DFT results

Formula	Method	Stretched Ti-Cl bond length in the TS geometry (bond breaking) [Å]	Forming Al-Cl bond distance at the TS [Å]	TS imaginary mode frequency with a frozen slab (absolute value) [cm^-1]	net adsorbate charge at the transition state from Bader analysis [e]	Zero-point energy contribution to the forward activation barrier [eV]
reaction of Al(N(CH3)2)3* with Ti(CH3)Cl3* to form Al(N(CH3)2)3Cl* and Ti(CH3)Cl2* on Al-terminated Al3Ti(110)	rev-vdW-DF2	3.16	2.79	137	-2.22	-0.01